PBEsol on r2SCAN geometries run on amorphous Al2O3 between Mo(110) electrodes with 6.2 more O per nm², Mo vacancy (0.3 Å outside the electrode's outer plane; nearest its centre are O at 2.5 Å, O at 2.5 Å and O at 2.6 Å) in a stack (remark: atoms' shifts narrowly missed their lab check; one small model of the interface; the stack has a lower, rebuilt form) finished: mean initial-state Mo 3d core-level shift (CLS) in binding energy due to the defect for 2 atoms at 2.9 Å from its centre = -0.09 eV, initial-state contribution to the defect-induced Mo 3d binding-energy shift of an atom 3.0 Å from the defect's center = -0.09 eV, initial-state contribution to the defect-induced Al 2p binding-energy shift of an atom 3.2 Å from the defect's center = -0.39 eV, change in Mo 3d binding energy on introducing the defect (initial-state model, 3-atom average for the lower-valued of 2 kinds of site 3.3 Å from the defect centre) = -0.10 eV, defect-induced chemical shift of the molybdenum 3d binding energy (initial state, one atom, higher-valued of 2 environments at 3.3 Å from the defect centre) = -0.01 eV, initial-state contribution to the defect-induced O 1s binding-energy shift of an atom 3.5 Å from the defect's center = -0.14 eV